DFT results

CH2N* → HCN* + H* on the Al-terminated Al3Ta(110) surface by optB88-vdW//rev-vdW-DF2 (remark: not checked against measurements) -> reaction energy relative to isolated adsorbed species, without coadsorbate interactions 0.98 eV
conversion of adsorbed CH2CHCH2 and adsorbed oxygen into adsorbed CH2CHCH and adsorbed OH on Ir(211) by RPBE//rev-vdW-DF2 (remark: not checked against measurements) -> reaction energy relative to isolated adsorbed species, without coadsorbate interactions 0.33 eV
amorphous Al2SiO5 network, reaction Al-O + H2O → Al-OH + H-O of one molecule with one Al-O bond, one bond chosen for a low-lying TS, d(Al–O) = 1.92 Å, ∠Al–O–Al = 124° and 127° from this bond, 5 O on the attacked Al, 3 Al on the leaving O by r2SCAN on r2SCAN+rVV10 geometries (remark: the same calculation in r2SCAN+rVV10 missed its lab check on reaction energies; a learned potential made the glass; other bonds change too; the search is unsure in glasses with a metal) -> ΔrE relative to the infinitely separated molecule and glass, negative if exoergic -1.24 eV
SiCl2F* → SiClF* + Cl* on the Si-terminated Mo3Si(110) surface by r2SCAN+rVV10//rev-vdW-DF2 (remark: not checked against measurements) -> reaction energy relative to isolated adsorbed species, without coadsorbate interactions 0.19 eV
CH2C(ads) → CHC(ads) + H(ads) on the Ni(111) surface by optB88-vdW//rev-vdW-DF2 (remark: not checked against measurements) -> reaction energy relative to isolated adsorbed species, without coadsorbate interactions 0.08 eV
the reaction HCOOH* → HCO* + OH* on Rh(211) by r2SCAN+rVV10//rev-vdW-DF2 (remark: not checked against measurements; the slab's lower magnetic state isn't used) -> reaction energy relative to isolated adsorbed species, without coadsorbate interactions -0.80 eV
(001)-(2×1) surface of Si, clean away from the reaction site, reaction SiH2Cl* → SiH2* + Cl* (decomposition of an adsorbed fragment; the group's Cl moves to a surface Si atom that is three or more bonds from its site, and its Si atom bonds to a surface Si atom that is two bonds from its site) at the two atoms of one dimer (Si-SiH2Cl and Ge-Cl), 2.36 nm² slab cell by rev-vdW-DF2//r2SCAN+rVV10 (remark: not checked against measurements; a state with two lone dangling bonds may have a lower, spin-polarized form) -> reaction energy -0.34 eV
the reaction SiClF3* → SiF3* + Cl* on Si-terminated NbSi2(10-12) by r2SCAN+rVV10//rev-vdW-DF2 (remark: not checked against measurements) -> reaction energy relative to isolated adsorbed species, without coadsorbate interactions -0.93 eV